We ran DFT-HSE06 on an N dangling bond (two Si back-bonds) carrying added H in the interface region of Si3N4 on polar GaN (2.7 Å inside the a-Si3N4 layer, measured from interface 1 with the Ga-face (0001) of GaN) (remark: one site in one model; shallow levels aren't counted; a lower structure may be missing; a form with H as a separate proton is probably lower) and found that its sole stable charge state within the GaN band gap is 0.00 e.
When V_O defect in the interface region of HfO2 on GaN(0001) (3.0 Å from the Ga-face GaN (0001) interface (interface 1) into the amorphous HfO2, bonded to 3 Hf) is calculated with DFT-HSE06 (remark: one site in one model; shallow levels aren't counted; the defect moves or rebonds away from this site; a lower structure may be missing), the sole stable charge state within the GaN band gap is 2 e.
We ran DFT-r2SCAN on a near-interface interstitial H atom in the SiO2-on-GaN(1-100) stack (depth of 3.3 Å in amorphous SiO2 from interface 1, 1 O neighbor(s) in charge state +1, 1 Si neighbor(s) in charge state -1) (remark: one site in one model; shallow levels aren't counted; its depth differs with its charge) and found that its sole stable charge state within the GaN band gap is 1 e.